## C11H12ClFN2O2 in P-1
r2SCAN+rVV10 results
volume: 9.3 Å³ per atom

## francium thallium fluoride (Fr2TlF5) in P4/mmm
r2SCAN results
mean Bader charge (Fr): 0.94 e
mean Bader charge (Tl): 1.89 e
mean Bader charge (F): -0.76 e